At the linear response in r²SCAN level, Ti3ON3 in I-43m shows an electron-phonon coupling strength of 0.56.
According to r²SCAN+rVV10, the (10-1) surface of TlVCl6 in C2/c has a surface energy of 0.18 J/m2.
According to r2SCAN, half-Heusler PbNiTi has a bulk modulus of 125 GPa.
At the r2SCAN level, PtCoW in Imm2 shows a heat of formation of -0.08 eV atom⁻¹.
At the a photodiode's simulation (drift-diffusion, with HSE06's gap and AMSET on r²SCAN's bands) level, beta′-MoO3 (wavelength: 355, thickness: 2000, diameter: 50, bias: 3, gap: HSE06, bands: semilocal) shows a photodiode cut-off frequency of 2.57 GHz, a photodiode quantum efficiency (QE) at 355 nm of 100 %, a bandwidth × quantum efficiency of 2.56 GHz and a saturation photocurrent per unit area of 981.0 A/cm².
According to r2SCAN, Ga3Fe in P42/mnm has a magnetic moment per atom of 0.00 μB/atom.
At the r²SCAN's bands fitted to HSE06's (with spin-orbit coupling) level, MgPo in F-43m shows an input bandgap (HSE06+SOC) of 1.08 eV.
At the r2SCAN level, the (10-10) surface of C40 TaSi2 in P6422 shows a surface energy of 2.40 J/m2.
At the r²SCAN+U level, Ba3Ti3O8 in P-1 shows a theoretical density of 5.72 g/cc and an E_hull (compound itself excluded from the hull) of 23 meV/atom.
According to r²SCAN+rVV10, NaSiN (10-11) in R3m (remark: perhaps lowered by a distortion) has a surface energy of 0.84 J/m2.
At the r²SCAN+rVV10 level, IrSbS in Pca21 shows a heat of formation of -0.60 eV atom⁻¹.
At the Boltzmann equation in the hybrid HSE06 level, La3CuO6 in P2/m shows a relative coherence contribution to the lattice thermal conductivity at 300 K (BTE, HSE06) of 7.19 %, a lattice thermal conductivity anisotropy κ_max/κ_min at 300 K (HSE06) of 1.3, a lowest principal lattice thermal conductivity κ_lat at T = 300 K with the HSE06 hybrid functional of 4.20 W/m·K, a mean fractional phonon linewidth ⟨Γ/ω⟩ at T = 300 K from HSE06 of 2.5 % and an average lattice thermal conductivity at 300 K from the Boltzmann transport equation (HSE06) of 4.93 W/m·K.
At the r²SCAN+rVV10 level, TlKSe in R3m shows a computed smallest valence-to-conduction band separation at the same k-point of 1.86 eV.
According to r²SCAN+rVV10, Au2SbAsTe2 in P21/c has a bulk modulus of 38 GPa.
At the r2SCAN level, YCa2C6 in I4/mmm shows a cell volume per atom of 14.9 A^3/atom.
According to r²SCAN+rVV10, RhScO3 (11-20) in R3c has a surface energy of 2.20 J/m2.